a 5-atom Pt cluster on monolayer WSe2, lowest form found, unreacted with the surface
functional: rev-vdW-DF2
remark: the same calculation in r2SCAN+rVV10 missed its lab check; the program warned about an electronic state; a cluster changed between flat and heaped in this method; the flat form may be barely stable, or a saddle
average energy per atom needed to remove all atoms of the cluster from the surface to vacuum as free atoms: 3.79 eV

[NbOCl(OH)4]2- (solvent: water), S = 0 state in an octahedral environment
functional: B3LYP-D4/C-PCM with 12 explicit outer waters
remark: a species often fell apart among outer waters
mean Nb–Cl bond distance: 3.254 Å
mean bond length ⟨Nb–O_oxo⟩: 1.768 Å
d_avg(Nb–OH): 1.999 Å
number of solute–H···OH₂ hydrogen bonds to the outer waters: 4
n_HB accepted from outer-shell waters: 10

aqueous [Al(H3SiO4)(OH)(H2O)4]⁺, octahedral, singlet, ligand bound by 1 O, protonated at O ×3; ligand, in any protonation state: silicate
functional: B3LYP-D4/C-PCM with no outer waters
distance between aluminum and the coordinating oxygen of the ligand: 1.807 Å
Al–O(hydroxide) bond distance: 1.781 Å
shortest Al–O(water) distance: 1.980 Å
longest Al–OH2 bond length: 1.997 Å

free-standing rutile (P42/mnm) TiO2(100) slab with 6 cation layers, 2×2 slab, coverage of 1 NH3 per 54 Å² on each face
functional: r2SCAN+rVV10
remark: not checked against measurements; sensitive to the arrangement of H
vacuum-level difference ΔE_vac between the two sides (absolute value): 0.01 eV
Δ(E_vac − E_VBM) relative to the bare film (bulk VBM, mean of the two faces): -1.21 eV

formation of 2 OH* from H2O* and O* on the Si-terminated (110) facet of Mo3Si
functional: harmonic transition-state theory on r2SCAN+rVV10//rev-vdW-DF2
remark: the same calculation in rev-vdW-DF2 missed its lab check on barriers
log10(k_rev/s⁻¹) at 300 °C, per site at unit coverages: 8.8

hydroxylated α-cristobalite SiO2(101) with 4.9 single silanols per nm², reaction O-AlEt2* → O-AlHEt* + CH2=CH2 (β-hydride elimination; following O-H* + AlEt3 → O-AlEt2* + C2H6; the grafted Al is bonded to one O and one OH of the surface), surface cell area 1.63 nm²
functional: RPBE//r2SCAN+rVV10
remark: not checked against measurements
forward reaction barrier, E_a,fwd: 1.67 eV
E_a,rev (from adsorbed products): 0.48 eV

Sn-O bond breaking by acid hydrolysis (H3O⁺, aqueous) in the Sn(OH)3-OSn(OH)3 cluster model of SnO2, 3 more waters included explicitly, 1 mol dm⁻³ etchant, proceeds by hydrolysis
functional: ωB97M-V/SMD//B3LYP-D4
remark: this method missed its lab check; the change with temperature is unreliable; the metal has fewer neighbors than in many solids, so may react far more easily than its film; the metal may hold too few waters; ωB97M-V's barriers on metals are below measured ones; forms with a further bridge, which can be much lower, were left out
Gibbs free energy barrier at 80 °C (largest rise from the reactants or any preceding minimum): 49.5 kJ/mol
log10 of the Eyring rate constant per bond (s⁻¹) at 80 °C and 1 M etchant: 5.6
Gibbs free energy barrier at 160 °C (largest rise from the reactants or any preceding minimum): 50.7 kJ/mol
log10 of the Eyring rate constant per bond (s⁻¹) at 160 °C and 1 M etchant: 6.8

indium–iodine neutral-atom pair in isolation, lowest-energy state found, classical scattering from the repulsive branch, I incident on In at rest, as a function of laboratory energy
functional: scalar-relativistic r2SCAN
remark: not checked against measurements
S_n(E = 211 eV): 594 eV Å²
S_n(E = 632 eV): 1160 eV Å²
S_n(E = 2105 eV): 2200 eV Å²
S_n(E = 6316 eV): 3530 eV Å²

hydrogen interstitial close to the amorphous ZrO2/amorphous Al2O3 interface, depth of 1.7 Å in amorphous Al2O3 from interface 1, 1 O neighbor(s) in charge state +1, 1 Al neighbor(s) in charge state -1
functional: DFT-HSE06
remark: one site in one model; the H stays a proton, with its electrons on the stack's own atoms
total spin moment in charge state 0: 1 Bohr magnetons
length of the shortest bond formed by the H atom, with O, charge state 0: 0.993 Å
net atomic charge on the H atom from IAO population analysis, charge state 0: 0.38 e
largest Hirshfeld atomic magnetic moment, on Zr, in charge state 0: 0.37 Bohr magnetons

H-covered InP(110) at a coverage of 12.2 H atoms/nm², starting from the clean surface, removal of one surface atom as PH3(g), surface unit cell of 1.47 nm²
functional: RPBE//r2SCAN+rVV10
remark: not checked against measurements; a rebuilt layer, which a real surface needn't reach; an upper bound
removal energy at the easiest site found, with any ligands taken from the surface: -0.09 eV

Co(0001) slab with an adatom, reaction Co(PF3)2* → Co(PF3)2(g) at the added Co atom (originally bonded to 3 Co), surface unit cell of 1.31 nm²
functional: r2SCAN+rVV10
remark: not checked against measurements; a state may be metastable
E_des of the etch product: 3.98 eV

gallium arsenide, Cl(As) center, charge +1, spin 1/2, about C3v symmetry, nucleus: Ga with 4 As at 2.45 Å, 4.0 Å from the atom with the most spin, mean of 3 alike
functional: DD-PBE0 on HSE06 geometries
remark: this charge is never the stable one
spin-up minus spin-down electron count in the atom's Voronoi cell: 0.028 electrons